Calculations on randomly distributed substitutional Mo on Ni sites in nickel monosilicide in Pnma, no. 62 (concentration 6% on the nickel sublattice, 3.1 per 100 sites overall) with r2SCAN on PBEsol geometries (remark: a cell changed shape, which a film might not allow) yield a Fermi-level DOS per atom of 0.28 states/(eV atom).
Calculations on randomly distributed substitutional Cl on Si sites in nickel disilicide in Fm-3m, no. 225 (concentration 4% on the silicon sublattice, 2.9 per 100 sites overall) with LDA on PBEsol geometries (remark: many defects may have changed form on relaxing) yield a Fermi-level DOS per atom of 0.29 states/(eV atom).
With r2SCAN on PBEsol geometries, we obtain for randomly distributed substitutional Hf on Ti sites in titanium disilicide in Fddd, no. 70 (concentration 19% on the titanium sublattice, 6.2 per 100 sites overall) a Fermi-level DOS per atom of 0.34 states/(eV atom).
Calculations on a freestanding 1.78-nm-thick (10-10)-oriented thin film of ditantalum nitride in P-3m1, no. 164 (atomic layers: 20, termination: Ta on both faces, as-cut spacing to next Ta layer: 0.89 Å) with RPBE on rescaled r2SCAN geometries (remark: functionals differ widely on its moments) yield a Fermi-level DOS per atom of 0.588 states/(eV atom).
Calculations on a freestanding 0.88-nm-thick (110)-oriented thin film of Os2Al3 in I4/mmm, no. 139 (4-atomic-layer-thick film) with PBEsol on rescaled r2SCAN geometries yield a Fermi-level DOS per atom of 0.855 states/(eV atom).
Calculations on a free-standing wire, 0.63 nm across and running along [001], of Al3Hf in I4/mmm, no. 139 (tI8 D0₂₂ lattice, 16 atoms per period along the axis, as Al12Hf4) with PBEsol on rescaled r2SCAN geometries (remark: partly reconstructed from the ideal cut) yield a Fermi-level DOS per atom of 0.561 states/(eV atom).
Calculations on a freestanding 3.02-nm-thick (111)-oriented thin film of ScAl in Pm-3m, no. 221 (31 atomic planes, top and bottom surfaces terminated by aluminum) with DFT-r2SCAN yield a Fermi-level DOS per atom of 0.396 states/(eV atom).
Calculations on randomly distributed substitutional Ta on Al sites in aluminum in Fm-3m, no. 225 (2.9 defects per 100 lattice sites) with r2SCAN on PBEsol geometries yield a Fermi-level DOS per atom of 0.38 states/(eV atom).